Calculated properties

HSE run on wurtzite zinc telluride, Zn-site Fe, substituted fraction x = 1/18 finished: computed electronic gap between occupied and empty levels = 1.378 eV, total spin magnetic moment of the cell = 4 μB, largest atomic spin magnetic moment = 3.526 μB
HSE run on Mg2CrCo3S8 [R-3m], Zn substituting for Co, 1 in 6 (remark: not the ground state) finished: computed electronic gap between occupied and empty levels = 0.000 eV, total spin magnetic moment of the cell = 5 μB, largest atomic spin magnetic moment = 2.897 μB